First-principles data

r2SCAN0 run on Sr₄SbBr₅ (C2/m), point defect v_Br× (site 3 of 3), supercell of 30 atoms finished: theoretical energy separation between the highest filled and lowest empty states = 1.789 eV, net spin magnetization integrated over the cell = 1 μB, maximum local spin moment = 0.036 μB
GAM run on MgCd₂ZnTe₄ (Pmm2), point defect v_Zn×, 32-atom cell, chemical potentials of the pure elements (remark: doubtful: it includes the strain energy of another functional's geometry) finished: E_form = 2.03 eV
rev-vdW-DF2 run on 4H-Ge (P63/mmc), S substituting for Ge (site 1 of 2), 1 in 32 (remark: doubtful: it includes the strain energy of another functional's geometry) finished: energy of substitution = 0.37 eV
HISS run on Pd5Te (Cmmm), neutral Pd vacancy (site 1 of 3), 36-atom cell finished: DOS within ~0.4 eV of E_F = 0.407 states/eV per atom
r2SCAN run on Hf₈Co₄CuRh₃ (I4/mmm) finished: ΔE_f = -0.58 eV/atom
r2SCAN run on MgNi₄O₈ (R3̄m), point defect S_O (3-fold site), 1 in every 16 substituted (remark: not the ground state) finished: cell parameter a = 5.718 angstrom, length of lattice vector c = 14.48 angstrom, avg. dopant–NN distance (3 neighbors) = 2.179 angstrom, ΔV/V (per-atom volumes) = 1.781 %
HSE06 run on La2Pt3PdSn2 (P3m1), (11-20) surface, 11.5 Å film finished: DOS within ~0.2 eV of E_F = 0.529 states/eV per atom
PBEsol run on CoNi₂ (P3̄m1) finished: ΔE_f = 0.00 eV/atom
r2SCAN+D3(BJ) run on ZrTa₂ (P6₃/mmc), (101̄0) face, 9.6 Å slab finished: DOS within ~0.2 eV of E_F = 1.254 states/eV per atom
r2SCAN run on Ga13N2 (R-3m) finished: bulk modulus B = 75 GPa
HSE06 run on MgHgTe2 (I-42d), (110) surface, 6.8 Å film finished: mean distance to the closest neighbouring atom = 2.757 angstrom, slab thickness d between the centres of the outermost atoms = 5.017 angstrom, minimum interatomic distance = 2.737 angstrom
PBEsol run on CrMn2Pt (P4/mmm), Cu substituting for Mn, 25% Cu (remark: doubtful) finished: cell parameter a = 3.760 angstrom, length of lattice vector c = 3.614 angstrom, avg. dopant–NN distance (12 neighbors) = 2.625 angstrom, ΔV/V (per-atom volumes) = 3.596 %
HISS run on GdAuSn (P6₃mc), (101̄0) face, 12.1 Å slab finished: work function φ = 4.86 eV
PBEsol run on FeIr2Ni8 (C2/m) finished: bulk modulus B = 243 GPa
PBEsol run on RuSeTe (P2₁3), (001) face, 12.3 Å slab finished: ionisation energy = 4.95 eV
r2SCAN run on Ti5Al2CN2 (R-3m), Zr substituting for Ti (next to 6 N), 1 in 20 finished: DOS within ~0.4 eV of E_F = 0.428 states/eV per atom
TM run on CdHg₄SeTe₄ (Imm2), (010) face, 6.8 Å slab finished: ionisation energy = 4.94 eV
WC run on Ba₂Mg₆Sn₃ (P31m), point defect Ca_Mg (7-fold site), 1 in every 18 substituted finished: DOS within ~0.4 eV of E_F = 0.374 states/eV per atom
PET-OMAD-S (machine-learned potential) run on Cd₄SeS₃ (Amm2) finished: ΔE_f = -0.61 eV/atom
PET-OMAD-S+D3(BJ) (machine-learned potential) run on BeCd₄SeS₄ (P1) finished: ΔE_f = -0.71 eV/atom
HSE06 run on Re₂SeTe₃ (P1̄), point defect Reᵢ×, supercell of 36 atoms finished: theoretical widest gap in the density of states around E_F = 0.441 eV, theoretical energy separation between the highest filled and lowest empty states = 0.441 eV, net spin magnetization integrated over the cell = 1 μB, maximum local spin moment = 0.592 μB
PBEsol run on HfSc3Ge4Sb4 (I4mm) finished: ΔE_f = -0.57 eV/atom
N12-SX run on ScAgH₄Cr₂O₁₀ (P1̄) finished: theoretical widest gap in the density of states around E_F = 2.504 eV, theoretical energy separation between the highest filled and lowest empty states = 2.504 eV
r2SCAN+SOC run on MgTaN₂ (I4₁/amd) finished: ΔE_f = -1.29 eV/atom